With DFT-HSE06, we obtain for TiNb₂Cu (space group No. 99) a calculated VBM–CBM gap of 0.00 eV. Calculations on a thin (100)-oriented layer of BaPdInSn₂ (film thickness ~10 Å, plane indexed on the ordered lattice, Cd replacing the outermost In atoms) with DFT (LDA) yield a WF of 3.52 eV. Calculations on Hf substituting for Ti (next to 2 C and 4 N) in Ti3Nb2CN4 (space group C2/m) (11.1% Hf) with DFT-r2SCAN yield an a-axis length of 10.27 Å, a b lattice parameter of 3.067 Å, a lattice parameter c of 7.531 Å, a mean distance between the dopant and its 6 nearest neighbours of 2.196 Å and a relative change in volume per atom of 1.403 %. With DFT (LDA), we obtain for an Oᵢ[0] center in Zr₂Ti₅NiSi₈ (space group No. 6) (relative to the pure elements, supercell of 32 atoms) (remark: doubtful: it includes the strain energy of another functional's geometry) an E_f of -3.26 eV.